r²SCAN+rVV10 run on TiN (100), bare, SiH3(NSi2H6) adsorbed on a full inhibitor layer of butanethiol (bound by BuSH → C4H9S* + ½ H2; 5.6 per nm²), 1.78 nm² of surface per supercell (remark: not checked against measurements; the reference layer relaxed to a lower form) finished: adsorption energy for molecular (undissociated) adsorption, negative if favorable = -0.32 eV
HSE06-D3(BJ)//r²SCAN+rVV10 run on a-HfO2 with a surface OH coverage of 6.7 per nm², Si2H6 adsorbed, 1.19 nm² of surface per supercell (remark: not checked against measurements; one patch of a glass that a learned potential made) finished: adsorption energy for molecular (undissociated) adsorption, negative if favorable = -0.79 eV